Simulation summary

r²SCAN+rVV10 run on antiparallel bilayer of CdI2-type ZnBr2 on PtSe2 with its upper layer shifted 7/12 of the cell's long diagonal from AbC CbA stacking, sites lettered from the bottom, anions in capitals, strained to a common lattice, AbC AcB is at 1/3 (remark: not checked against measurements) finished: energy relative to AbC AcB stacking = 3.46 meV per unit cell, interlayer spacing between the facing atomic planes = 3.307 Å, electrostatic potential step (vacuum above minus below) = 140.3 mV